Simulation summary

formula; space group; case; method; remark; result; expt.
FeNiHf2O6; No. 146; -; DFT (PBEsol); doubtful; enthalpy of formation -2.4 eV atom⁻¹; -
Cs2SnI6; Fm-3m; (111) surface, 13.3 Å film; DFT (PBEsol); -; calculated electronic band gap 0.3 eV; -
TaNbAl6; No. 12; point defect Sn_Al (site 3 of 7), 8.33% Sn substitution; r2SCAN meta-GGA; -; density of states within about 0.4 eV of the Fermi energy 0.214 states/eV per atom; -
Si7Ge; No. 8; point defect Ga_Ge, site fraction 1/4; DFT (PBEsol); -; "unit-cell parameter a 14.39 Å; lattice parameter b 3.848 Å; unit-cell parameter c 6.663 Å; average bond length at the dopant site (4 nearest neighbors) 2.396 Å; relative variation of the volume per atom 0.072 %"; -
1T-PtSe2; P-3m1; -; PBE+D3(BJ); -; "unit-cell parameter a 3.772 Å; unit-cell parameter c 4.818 Å; crystal density 9.877 g/cc; mean nearest-neighbour (NN) spacing 2.526 Å; average layer spacing d_avg 4.818 Å"; a = 3.728, c = 5.081 Å (Cd(OH)2 type, 293 K, X-ray powder diffraction), density = 9.53 g/cm³
γ-aluminum hydride (100); -; thickness t = 8.1 Å; DFT-LDA; -; EA 3.2 eV; -
CoCuAl (110); No. 216; thickness t = 5.8 Å; DFT (PBEsol); doubtful; workfunction 4.6 eV; -
WMoSi4 (100); No. 12; thickness t = 7.8 Å; DFT (PBEsol); -; workfunction 4.5 eV; -
YSc2N3 (110); No. 139; thickness t = 6.9 Å; DFT (PBEsol); -; "mean nearest-neighbour (NN) spacing 2.205 Å; distance between the top and bottom atomic planes of the slab 4.805 Å; minimum nearest-neighbour distance 2.146 Å"; -
Heusler Ni2MnSn; Fm-3m; (110) surface, 8.4 Å film; DFT (PBEsol); -; "density of states within about 0.2 eV of the Fermi energy 0.626 states/eV per atom; degree of spin polarisation around EF -31.23 %; largest local magnetic moment (spin contribution) 3.783 Bohr magnetons"; -
tin dioxide (SnO2); -; slab model of the (001) surface, around 8 angstroms thick, outermost tin swapped out for hafnium; PBE0@PBE; -; calculated minimum direct energy gap 4.103 eV; -
tetragonal tungsten trioxide; No. 129; at a (001) biaxial strain of -0.8%; revPBE; -; calculated energy separation between the highest filled and lowest empty states 0.457 eV; -